Calculated properties

DFT (r2SCAN) predicts that an O atom (of a hydroxyl; neighbours Ga at 1.89 Å (which has 4 O), In at 2.17 Å (5 O); H at 0.977 Å; 0.98 Å from the defect) at interstitial H (charge +1; as a hydroxyl; nearest metals Ga at 2.5 Å, Ga at 2.7 Å, In at 2.8 Å, Ga at 3.3 Å and Ga at 3.9 Å) in low-density amorphous structure of InGaZnO4 at 4.75 grams per cubic centimetre (remark: such values missed their lab check; a learned potential made the glass; includes a lasting rearrangement of the glass; the sign means little, as η is near 1) has a ¹⁷O quadrupole coupling constant (C_Q) of -5.74 MHz and a quadrupole asymmetry parameter η of 0.97.